Calculated properties

The band of the N-H stretch of hydrogen-bonded NH bonded to two Si (one mode per cell) on amorphous Si3N4 with 4.3 F and 4.3 NH per nm² (in-plane cell area of 1.2 nm²) was studied in DFT (PBEsol) (remark: one small patch, and a learned potential made the glass), where its mean length of the stretching bonds equals 1.026 Å.
Within r²SCAN+rVV10, the band of the antisymmetric Si-Cl stretch of Cl bonded to Si (2 modes per cell) at the reacting site after the step SiHCl3(g) → SiCl3* + H* (at two bonded surface atoms (bare Si and bare Si)) on (110)-oriented silicon with hydrogen surface termination outside the reaction site (in-plane cell area of 1.3 nm²) (remark: the product may have lower forms) is found to have a mean length of the stretching bonds of 2.050 Å and a Cartesian force constant between the bond's two atoms (along the bond) of 14.3 eV/Å².
Within DFT (PBEsol), the band of the antisymmetric Hf-Cl stretch of Cl bonded to Hf (mixed with the torsion of OH bonded to Si; one mode per cell) at the reacting site after the step O-H* + HfCl4 → O-HfCl3* + HCl on amorphous SiO2 with 4.1 OH per nm² (1.5 nm² cell) (remark: one small patch, and a learned potential made the glass; the product may have lower forms) is found to have a mean length of the stretching bonds of 2.385 Å.